Calculated properties

| formula | space group | case | functional | cleavage energy [J m-2] |
|---|---|---|---|---|
| γ-gallium selenide | R3m, no. 160 | freestanding sheet, 2L | rev-vdW-DF2 | 0.26 |
| NbSSe | R3m, no. 160 | freestanding sheet, 1-layer | PBE+D3(BJ) | 0.56 |
| graphite (carbon) | P6₃/mmc, no. 194 | freestanding sheet, 2L | LDA | 0.15 |
| TaNbSe2Te2 | Cm | sheet, 1 layer | PBE+D3(BJ) | 0.62 |
| indium monotelluride (InTe) | R3m, no. 160 | freestanding sheet, 1-layer | RPBE+D3 | 0.24 |
| WSSe | R3m, no. 160 | freestanding sheet, 2L | PET-OMAD-S+D3(BJ) (machine-learned potential) | 0.97 |
| SbTaSe₄ | Cm, no. 8 | freestanding sheet, 1-layer | PBE+D3(BJ) | 0.45 |
| 1T-PtSSe | - | freestanding sheet, 1-layer | PBE+D3(BJ) | 0.65 |